Within PBE0-D3(BJ)//ωB97X-D3(BJ), the gas-phase dissociative ionization e⁻ + Hf(NMe2)(OEt) → Hf(NMe2)⁺ + OEt + 2 e⁻ (remark: not checked against measurements; a structure keeps a stray imaginary mode) is found to have a thermochemical reaction threshold ΔE(0 K) of 10.85 eV.
Within PBE0-D3(BJ)//ωB97X-D3(BJ), the reaction ZrF(OH)(g) + e⁻ → ZrF⁺(g) + OH⁻(g) + e⁻ (remark: not checked against measurements; a ground state's spin is unsure) is found to have a thermochemical reaction threshold ΔE(0 K) of 10.59 eV.